polar Pca2₁ HfO2 containing Be on 3.12% of cation sites together with compensating O-site vacancies on 1.56% of O sites, (111) film at -2% biaxial strain, one quasi-random Hf31BeO63 cell / r²SCAN+rVV10 / average Z*_Born(Be): 2.01 e / average Z*_Born(Hf): 5.19 e / average Z*_Born(O): -2.58 e